* cotunnite (PbCl2) (space group No. 62), n-type carriers: HSE06 + spin-orbit coupling absolute Seebeck coefficient S(T = 300 K) at doping level N = 1e+18 cm⁻³ -685 uV/K, absolute Seebeck coefficient S(T = 300 K) at doping level N = 1e+19 cm⁻³ -487 uV/K, absolute Seebeck coefficient S(T = 300 K) at doping level N = 1e+20 cm⁻³ -293 uV/K, absolute Seebeck coefficient S(T = 300 K) at doping level N = 1e+21 cm⁻³ -125 uV/K
* hexagonal BaZnGe (space group No. 194), p-type transport: r²SCAN + spin-orbit coupling (remark: The undoped crystal's own electrons and holes change the coefficient by 10 μV/K or more up to 10²¹ per cm³ at 300 K, up to 10²¹ at 600 K and up to 10²¹ at 900 K, and the second set's often at heavier doping and lower temperature too. Those values, of which some even have their sign reversed, hang on the overlap, and on giving electrons and holes the same relaxation time. r2SCAN can close a real gap. HSE06 gives these bands no gap) absolute Seebeck coefficient S(T = 300 K) at doping level N = 1e+18 cm⁻³ -2 uV/K, absolute Seebeck coefficient S(T = 300 K) at doping level N = 1e+19 cm⁻³ -2 uV/K, absolute Seebeck coefficient S(T = 300 K) at doping level N = 1e+20 cm⁻³ -2 uV/K, absolute Seebeck coefficient S(T = 300 K) at doping level N = 1e+21 cm⁻³ 4 uV/K